* gaseous SiI(NMe2)2, name: bis(dimethylamido)iodosilicon: ωB97M-V//ωB97X-D3(BJ) change in cation energy upon geometry optimization from the neutral structure -1.35 eV, change in anion energy upon geometry optimization from the neutral structure -1.05 eV